V₂CeCaO₈ in I4̄m2, No. 119 by r2SCAN+rVV10 → cell volume per atom 13.6 A^3/atom